free pair of neutral neon and cesium atoms, lowest electronic state found, classical scattering, repulsive part of the potential, vs. center-of-mass energy; scalar-relativistic MP2 (remark: not checked against measurements); momentum-transfer cross section (at 100 eV) 3.63 Å²; momentum-transfer cross section (at 300 eV) 2.16 Å²; momentum-transfer cross section (at 1000 eV) 1.07 Å²
silver at the coincidence-lattice interface between Cu(111) and the C-terminated (-1-1-1) face of cubic 3C-SiC, areal solute density 1/0.72 nm⁻², commensurate 13:9 surface cells, θ = 13.9°, ε(SiC) = -1.4%, -1.4%; r2SCAN (remark: not checked against measurements; an idealized interface, with no sites tried inside the SiC; includes a transfer of charge that parted faces wouldn't have); free-surface segregation energy from a substitutional site in bulk Cu (negative if bound) (solute on the SiC fracture surface) 0.00 eV
Ga vacancy with added 3 H near the interface of amorphous HfO2 on amorphous InGa3Zn2O8, a-InGa3Zn2O8 side of interface 1, d = 3.0 Å; r2SCAN (remark: one site in one model; includes a wider rearrangement of the stack; the same calculation in HSE06 missed its lab check); transition level above valence band of amorphous InGa3Zn2O8 (+3/0) 0.65 eV
(N, F) co-doped anatase TiO2 (1 N_O + 1 F_O in 8 f.u.), lowest arrangement found, stress-free, space group Cmm2, the ideal anatase cell's axes a ≤ b; r2SCAN+rVV10 (remark: not checked against measurements; includes local shifts around the defects); mean polar displacement of Ti along a 0.000 Å; mean polar displacement of Ti along b 0.000 Å; mean polar displacement of Ti along c 0.022 Å; ionic polarization from formal charges 3.7 μC/cm²
monoclinic HfO2 in P21/c, vacancy of O, charge -2, spin 1, on the O site with 4 Hf at a mean 2.20 Å, about C1 symmetry; r2SCAN on HSE06 geometries (remark: the ground state is unsure); net spin on all the Hf atoms 1.38 electrons; net spin on all the O atoms 0.62 electrons
amorphous InGaZnO4 (cooled at 3 K/ps), Zn atom (neighbours O at 1.97, 2.01, 2.04 and 2.09 Å; H at 1.81 Å; nearest metal Ga at 2.97 Å; 1.81 Å from the defect) at interstitial H (charge -1; as H on metal; nearest metals Zn at 1.8 Å, Zn at 2.0 Å, Ga at 2.0 Å, Ga at 2.8 Å and Zn at 3.1 Å); LAK ΔSCF on r2SCAN geometries (remark: not checked against measurements; a learned potential made the glass; usually not the lowest form at this charge; without the cell's charged background, about 0.2 eV higher per unit of positive charge); core-level Zn 2p binding-energy shift (relative to its element's mean in the defect-free film) -0.54 eV
amorphous Al2O3 with 7.2 OH per nm², isopropoxodimethylaluminium adsorbed on a full inhibitor layer of bis(dimethylamino)dimethylsilane (bound by SiMe2(NMe2)2 + H* → SiC4H12N* + C2H7N; 1.8 per nm²), 1.11 nm² cell; r2SCAN+rVV10 (remark: not checked against measurements; one patch of a glass that a learned potential made; the slab has a lower form); molecular adsorption energy (negative if bound) -1.96 eV
O substituting for one Si atom at a depth of 5.6 Å in Si-terminated ZrSi2(021), axes c < a < b; rev-vdW-DF2; height of O above the clean surface's top atoms -4.91 Å; displacement of O from the lattice site 0.78 Å; distance from O to the nearest Si 1.81 Å; distance from O to the nearest Zr 2.20 Å; Bader charge of O -1.44 e; largest displacement of a host atom 0.15 Å